DFT results

Crystal & Space group & Method & Result & observed \\
\hline
dolomite-type CaSn(BO$_3$)$_2$ & - & r²SCAN & ρ$_{calc}$ 4.17 g/cc; energy relative to competing phases -16 meV per atom; energy of cohesion 6.11 eV atom⁻¹ & density = 4.189 g/cm³ (nordenskiöldine, X-ray density from cell) \\
La₃PbN & Pm3̄m & r²SCAN+rVV10 & ρ$_{calc}$ 7.96 g/cc; energy relative to competing phases -40 meV per atom; energy of cohesion 5.25 eV atom⁻¹; density of states at the Fermi energy 0.63 per eV per atom & - \\